Q: What does DFT (LDA) give for a (010) thin film of Cd4ZnS5 (about 10 Å thick ({110} on the underlying cubic axes), with O for the outermost S)?
A: The conduction band minimum below the vacuum level is 4.94 eV.

Q: What does BLYP give for the (010) surface of RbH2OF (Pnma, No. 62) (8.3 Å film)?
A: The conduction band minimum below the vacuum level is 1.34 eV.

Q: What does HSE03 give for the (11-20) surface of BeZn3S2Se2 (R3m, No. 160) (5.7 Å film)?
A: The conduction band minimum below the vacuum level is 3.42 eV.

Q: What does DFT (LDA) give for the (100) surface of YAgS2 (C2/m) (13.0 Å film)?
A: The conduction band minimum below the vacuum level is 3.40 eV.